Calculated properties

At the anisotropic Eliashberg theory in r2SCAN level, LaRhSi (P2$_1$3, no. 198) (spin-orbit: if heavy) shows an anisotropic Eliashberg T$_c$ (r2SCAN, with any spin-orbit correction) of 0.0 K.